First-principles data

Task: estimate the LDA on r2SCAN+rVV10 geometries result for a free-standing (001) slab of polar orthorhombic (Pca21) HfO2 with 6 cation layers (polar axis c, 1×2 cell, with 2 × (OH⁻ added on the positive face and H⁺ added on the negative face), doped with 1 Y for Hf and 1 interstitial H per 52 Å² cell, dopants in the outermost cation layer at the polarization's negative face) (remark: not checked against measurements).
Answer: solution energy (taking up bixbyite Y2O3 and H2O and giving off monoclinic HfO2) -1.958 eV per Y